Calculations on B1 Ge2 Sc2 (I4/mmm) with PBE yield a lowest optical phonon at the zone centre (negative if imaginary) of -111.0 cm⁻¹.
With LDA, we obtain for Ir2 Si1 (P63/mmc) (pressurized to 10 GPa) a lowest optical phonon at the zone centre (negative if imaginary) of -127.8 cm⁻¹.
Calculations on SrTiO3 (Amm2) (+1.6% uniaxial strain along [100]) with r2SCAN yield a lowest optical phonon at the zone centre (negative if imaginary) of -167.6 cm⁻¹, a mean electronic relative permittivity of 5.595 and a long-wavelength refractive index (mean over directions) of 2.365. Measurements on unstrained SrTiO3 (Pm-3m) find an electronic permittivity of 6.1 (refractive index squared) and a refractive index of 2.49.
Calculations on rocksalt hafnium carbide (Fm-3m) (under uniaxial strain of +1% in the [001] direction) with PET-MAD-S 1.6 (machine-learned potential) yield a lowest optical phonon at the zone centre (negative if imaginary) of 379.0 cm⁻¹.
Calculations on ordered InP0.25As0.75 (R3m) with PET-OMat-S+D3(BJ) (machine-learned potential) yield a lowest optical phonon at the zone centre (negative if imaginary) of 34.39 cm⁻¹.
Calculations on alpha-gallium (under biaxial strain of +1.2% in the (100) plane) with SevenNet-l3i5 (machine-learned potential) yield a lowest optical phonon at the zone centre (negative if imaginary) of 49.06 cm⁻¹.
Calculations on Al2 In1 N6 Sc3 (C2/m) (at the lattice parameters of Sc3Al2GaN6) with PBEsol yield a lowest optical phonon at the zone centre (negative if imaginary) of 27.77 cm⁻¹.
Calculations on Hf2 O6 Pb1 Sr1 (P-6m2) with SevenNet-l3i5 (machine-learned potential) yield a lowest optical phonon at the zone centre (negative if imaginary) of -175.6 cm⁻¹.